Calculated properties

At the r²SCAN level, CuBi2F8 (space group C2/m) (remark: without LO-TO splitting) shows a maximum zone-center phonon frequency (no LO-TO splitting) of 547 cm^-1.
According to PET-OMat-S (machine-learned potential), NaK2I3 (space group P-3m1) (remark: without LO-TO splitting) has a maximum zone-center phonon frequency (no LO-TO splitting) of 139 cm^-1.